Calculated properties

We ran r²SCAN+rVV10 on the reaction O-H* + MoO2Cl2 → O-MoO2Cl* + HCl at a full inhibitor layer of aniline (bound by aniline + NH2* → C6H6N* + NH3; 3.8 per nm²) on aminated monoclinic HfO2(001), with 3.8 bridging NH2 and 3.8 bridging OH per nm² (1.06 nm² cell) (remark: not checked against measurements; from a constrained structure, not a true saddle; the slab has a lower form) and found that its transition-state energy (relative to the separated reactants) is 1.02 eV, its activation barrier (from the adsorbed state) is 1.63 eV and its shift of the transition-state energy by the inhibitor (inhibited less uninhibited surface, each at its best site) is 1.74 eV.

We ran optB88-vdW//r²SCAN+rVV10 on the reaction [C8H17O3P]H* + HfCp(NMe2)3 → [C8H17O3P]Hf(C5H5)(NMe2)2* + HNMe2 (HfCp(NMe2)3 = (cyclopentadienyl)tris(dimethylamido)hafnium) at a full inhibitor layer of octylphosphonic acid (bound by OctPO3H2 → PC8H18O3* + ½ H2; 5.4 per nm²) on clean Cu(111) (simulation cell cross-section 1.48 nm²) (remark: not checked against measurements; from a constrained structure, not a true saddle) and found that its transition-state energy (relative to the separated reactants) is 10.59 eV and its activation barrier (from the adsorbed state) is 11.36 eV.

When the reaction O-[C3H9Si]* + GaCl3 → O-GaCl2* + [C3H9Si]Cl at a full inhibitor layer of (dimethylamino)trimethylsilane (bound by SiMe3(NMe2) + H* → SiC3H9* + C2H7N; 2.8 per nm²), less one molecule per cell, on amorphous SiO2 with 4.1×10¹⁴ OH/cm² (simulation cell cross-section 1.45 nm²) is calculated with rev-vdW-DF2//r²SCAN+rVV10 (remark: not checked against measurements; one patch of a glass that a learned potential made; the slab has a lower form), the transition-state energy (relative to the separated reactants) is 0.71 eV, the activation barrier (from the adsorbed state) is 1.57 eV, the reaction energy (from the separated reactants to the adsorbed products) is -0.11 eV and the reaction energy (from the separated reactants to the separated products) is 0.11 eV.

When the reaction [C6H5FN]* + MoCl5 → Cl* + [C6H5FN]MoCl4* at a full inhibitor layer of FC6H4NH2 (bound by FC6H4NH2 → C6H5NF* + ½ H2; 2.7 per nm²) on clean W(110) (simulation cell cross-section 1.48 nm²) is calculated with rev-vdW-DF2//r²SCAN+rVV10 (remark: not checked against measurements; from a constrained structure, not a true saddle), the transition-state energy (relative to the separated reactants) is -0.41 eV.

We ran r²SCAN+rVV10 on the reaction Ru(tmm)(CO)3 → Ru(tmm)(CO)2* + CO (Ru(tmm)(CO)3 = tricarbonyl(trimethylenemethane)ruthenium) at a full inhibitor layer of (dimethylamino)trimethylsilane (bound by SiMe3(NMe2) + H* → SiC3H9* + C2H7N; 2.8 per nm²), less one molecule per cell, on native cobalt oxide, modelled as wurtzite CoO(0001) with 5.7 bridging OH/nm² (simulation cell cross-section 1.40 nm²) (remark: not checked against measurements) and found that its transition-state energy (relative to the separated reactants) is 1.01 eV, its activation barrier (from the adsorbed state) is 1.85 eV, its shift of the transition-state energy by the inhibitor (inhibited less uninhibited surface, each at its best site) is 0.32 eV, its reaction energy (from the separated reactants to the adsorbed products) is 0.58 eV and its reaction energy (from the separated reactants to the separated products) is 0.50 eV.

When the reaction [C3H3N2]* + Ru(tmm)(CO)3 → [C3H3N2]Ru(tmm)(CO)2* + CO (Ru(tmm)(CO)3 = tricarbonyl(trimethylenemethane)ruthenium) at a full inhibitor layer of imidazole (bound by imidazole → C3H3N2* + ½ H2; 4.4 per nm²) on clean Ru(0001) (simulation cell cross-section 1.57 nm²) is calculated with optB88-vdW//r²SCAN+rVV10 (remark: not checked against measurements; a spectator ligand has slipped on or left its metal; an unconfirmed saddle; the top may be a constrained point on the way into the layer), the transition-state energy (relative to the separated reactants) is 0.66 eV and the activation barrier (from the adsorbed state) is 1.44 eV.

We ran HSE06-D3(BJ)//r²SCAN+rVV10 on the reaction [C4H9S]* + Ru(EtCp)2 → EtCp* + [C4H9S]Ru(EtCp) (Ru(EtCp)2 = bis(ethylcyclopentadienyl)ruthenium) at a full inhibitor layer of butanethiol (bound by BuSH + OH* → C4H9S* + H2O; 5.5 per nm²) on hydroxylated (0001) surface of wurtzite ZnO with 5.6 bridging OH groups per nm² (simulation cell cross-section 1.44 nm²) (remark: not checked against measurements; from a constrained structure, not a true saddle; the polar slab has an unscreened field) and found that its transition-state energy (relative to the separated reactants) is 8.30 eV and its activation barrier (from the adsorbed state) is 8.79 eV.

We ran HSE06-D3(BJ)//r²SCAN+rVV10 on the reaction Ru(chd)(CO)2* + H2 → RuH(CO)2(chd·H)* on hydroxylated monoclinic ZrO2(-111), with 4.5 bridging OH per nm², carrying the product of Ru(chd)(CO)3 → Ru(chd)(CO)2* + CO (simulation cell cross-section 1.33 nm²) (remark: not checked against measurements; other bonds change too; the reference surface relaxed to a lower form; the saddle may be that of another motion) and found that its transition-state energy (relative to the separated reactants) is 0.73 eV.

When the reaction [C4H9S]* + InMe3 → Me* + [C4H9S]InMe2* (InMe3 = trimethylindium) at a full inhibitor layer of butanethiol (bound by BuSH → C4H9S* + ½ H2; 5.9 per nm²), less one molecule per cell, on clean Mo(110) (simulation cell cross-section 1.54 nm²) is calculated with optB88-vdW//r²SCAN+rVV10 (remark: not checked against measurements; from a constrained structure, not a true saddle; the top may be a constrained point on the way into the layer), the transition-state energy (relative to the separated reactants) is 0.21 eV.

We ran optB88-vdW//r²SCAN+rVV10 on the reaction RuCpEt(CO)2 → Ru(C5H5)Et(CO)* + CO* (RuCpEt(CO)2 = dicarbonyl(cyclopentadienyl)(ethyl)ruthenium) at a full inhibitor layer of bis(dimethylamino)dimethylsilane (bound by SiMe2(NMe2)2 → SiC4H12N* + C2H6N*; 1.1 per nm²) on clean TiN(100) (simulation cell cross-section 1.78 nm²) (remark: not checked against measurements; from a constrained structure, not a true saddle) and found that its transition-state energy (relative to the separated reactants) is 0.41 eV and its shift of the transition-state energy by the inhibitor (inhibited less uninhibited surface, each at its best site) is 0.91 eV.

We ran r²SCAN+rVV10 on the reaction O-H* + ZnEt2 → O-ZnEt* + C2H6 (ZnEt2 = diethylzinc) at a full inhibitor layer of aniline (bound by aniline + OH* → C6H6N* + H2O; 4.5 per nm²) on amorphous Al2O3 with 7.2 OH per nm² (1.11 nm² cell) (remark: not checked against measurements; one patch of a glass that a learned potential made; the slab has a lower form) and found that its transition-state energy (relative to the separated reactants) is 1.36 eV, its activation barrier (from the adsorbed state) is 1.86 eV, its shift of the transition-state energy by the inhibitor (inhibited less uninhibited surface, each at its best site) is 2.07 eV, its reaction energy (from the separated reactants to the adsorbed products) is -1.15 eV and its reaction energy (from the separated reactants to the separated products) is -0.93 eV.

We ran optB88-vdW//r²SCAN+rVV10 on the reaction [C2H5O]* + HfCl4 → Cl* + [C2H5O]HfCl3 at a full inhibitor layer of ethanol (bound by EtOH + OH* → C2H5O* + H2O; 3.4 per nm²) on amorphous MoO3 with an OH density of 4.1 nm⁻², as a model of native Mo oxide (simulation cell cross-section 1.46 nm²) (remark: not checked against measurements; from a constrained structure, not a true saddle; one patch of a glass that a learned potential made) and found that its transition-state energy (relative to the separated reactants) is -0.65 eV and its activation barrier (from the adsorbed state) is 1.04 eV.

We ran optB88-vdW//r²SCAN+rVV10 on the reaction [C6H6N]* + Ru(tmm)(CO)3 → [C6H6N]Ru(tmm)(CO)2* + CO (Ru(tmm)(CO)3 = tricarbonyl(trimethylenemethane)ruthenium) at a full inhibitor layer of aniline (bound by aniline → C6H6N* + H*; 3.6 per nm²) on bare CoSi2(111), ending in a Si-Co-Si trilayer (1.10 nm² cell) (remark: not checked against measurements; from a constrained structure, not a true saddle) and found that its transition-state energy (relative to the separated reactants) is 4.46 eV and its activation barrier (from the adsorbed state) is 5.23 eV.

When the reaction [C4H9S]* + Hf(NMe2)4 → NMe2* + [C4H9S]Hf(NMe2)3 (Hf(NMe2)4 = tetrakis(dimethylamido)hafnium) at a full inhibitor layer of butanethiol (bound by BuSH + OH* → C4H9S* + H2O; 3.8 per nm²), less one molecule per cell, on model Ru native oxide: disordered RuO2 overlayer on Ru(0001), 3.8 OH per nm² (simulation cell cross-section 1.57 nm²) is calculated with rev-vdW-DF2//r²SCAN+rVV10 (remark: not checked against measurements; from a constrained structure, not a true saddle; its electronic state is in doubt; one patch of a glass that a learned potential made; the reference layer relaxed to a lower form; the true top may be higher), the transition-state energy (relative to the separated reactants) is -0.69 eV.